With PET-OMat-S+D3(BJ) (machine-learned potential), we obtain for RbKBrI (P4/mmm) a bulk modulus of 13 GPa. Calculations on HfCo2Al (P4/mmm) with MACE-MPA-0 (machine-learned potential) yield a bulk modulus of 175 GPa. Calculations on Cd3Mg3SSe5 (P3m1) with GGA-PBEsol yield a bulk modulus of 51 GPa. With r²SCAN, we obtain for Al2GeMgO6 (R3, No. 146) a bulk modulus of 227 GPa. Calculations on AgCd4Cu (C2/m, No. 12) with PET-OMat-S (machine-learned potential) yield a bulk modulus of 65 GPa. Calculations on Co2Pd2Si (Cmmm, No. 65) with PET-OMat-S (machine-learned potential) yield a bulk modulus of 155 GPa. With SevenNet-0 (machine-learned potential), we obtain for PtNiGeSi (Pm) a bulk modulus of 149 GPa. With HSE, we obtain for CsGe2H6K (Pm, No. 6) (on the lattice of RbKGe2H6) a bulk modulus of 15 GPa. With MACE-MPA-0+D3(BJ) (machine-learned potential), we obtain for Lu2O12Pb2W2Zn (R-3, No. 148) a bulk modulus of 123 GPa. Calculations on FeMnNiPt (Pmmm, No. 47) with PET-OMat-S (machine-learned potential) yield a bulk modulus of 110 GPa. Calculations on CaNiO (P42/mmc) (on the lattice of CaNiN) with LDA yield a bulk modulus of 115 GPa. With GGA-PBEsol, we obtain for FeGeIrMo (F-43m, No. 216) (remark: not the ground state) a bulk modulus of 239 GPa. With GGA-PBEsol, we obtain for Hf5Zn (P4/mmm, No. 123) a bulk modulus of 112 GPa. With PET-OMat-S (machine-learned potential), we obtain for Fe3Pd4Si (I4/mmm) (remark: not the ground state) a bulk modulus of 140 GPa. With GFN1-xTB (tight binding), we obtain for B6NP5 (Pmm2, No. 25) a bulk modulus of 183 GPa. With GGA-PBEsol, we obtain for FeMn3Pt4 (I4/mmm, No. 139) (on the lattice of Ni4Mn3Fe) a bulk modulus of 488 GPa.